Within harmonic transition-state theory on rev-vdW-DF2, the reaction CCHCCHC* → CCHC* + CHC* on Ru(0001) (remark: this method missed its lab check on barriers) is found to have a base-10 logarithm of the forward reaction rate constant in s⁻¹ at 200 °C of 1.5, a base-10 logarithm of the forward reaction rate constant in s⁻¹ at 300 °C of 3.7, a base-10 logarithm of the forward reaction rate constant in s⁻¹ at 400 °C of 5.2 and a log₁₀(k_−1/s⁻¹), reverse step, per site with θ = 1 for each reacting adsorbate, T = 300 °C of 3.9.

Within r2SCAN+rVV10//rev-vdW-DF2, adsorbed layer of N atoms on Co/Si-terminated CoSi2(110) (slab cell with a surface area of 1.21 nm²) (remark: not checked against measurements; the surface itself rearranges) is found to have a mean formation energy per adsorbate at 15.7 per nm², against N2(g) of -0.67 eV.

Within DD-RSH-CAM, Ru_B in c-boron phosphide is found to have a zero-phonon line (ZPL) for hole capture at q = 0 of 1.20 eV, an E_rel (h⁺ capture at q = 0) of 0.32 eV, an average vibrational quantum for hole capture by a center of charge 0 of 45 meV, a lower limit of the Huang-Rhys parameter for hole capture at q = 0 of 7.1, a ΔE_b (classical, nonradiative hole capture, q = 0) of 0.61 eV and a free-to-bound emission peak (radiative hole capture, initial q = 0) of 0.88 eV.

Within r2SCAN+rVV10//rev-vdW-DF2, the reaction Ta(N(CH3)2)3(NH2)* + H* → Ta(N(CH3)2)2(NH2)* + HN(CH3)2* on N-terminated ε-TaN(10-11) (remark: this method puts whole depositions too far uphill) is found to have an energy of reaction with all species adsorbed separately of 0.49 eV.

An O atom (bonded to 4 In; 2.55 Å from the defect) at an O vacancy (charge +2; the missing O was bonded to 2 In and 1 Ga; nearest metals In at 2.2 Å, In at 2.5 Å, Ga at 3.0 Å, Ga at 3.1 Å and In at 3.3 Å) in a-InGaZnO (In:Ga:Zn = 3:1:2) was studied in LAK on r2SCAN geometries (remark: such values missed their lab check; a learned potential made the glass; includes a lasting rearrangement of the glass), where its oxygen-17 quadrupolar coupling C_Q equals -3.24 MHz.

the second intermediate in the aqueous oxidation of the Si-Ge bond of SiH2(OH)-GeH3 (a cluster model of SiGe) by H2O2 (3 further explicit waters, etchant at 1 mol/L, multistep oxidation; at this point: adduct) was studied in ωB97M-V/SMD//B3LYP-D4, where its Si-Ge WBO (bond to leaving group) equals 0.96, its IAO charge on the central Si atom equals 0.84 e and its IAO partial charge of the leaving germanium atom equals 0.19 e.

Within DFT (PBEsol), B20 PtAl [P213] is found to have a cell length a of 4.8685 Å. Experiment gives it a = 4.85 Å (cubic).

GeI2⁻ formation by electron attachment to gas-phase GeBrI2 with loss of a neutral bromine atom was studied in B2GP-PLYP-D3(BJ)//ωB97X-D3(BJ) (remark: not checked against measurements), where its 0 K thermochemical limit for the reaction equals -0.15 eV.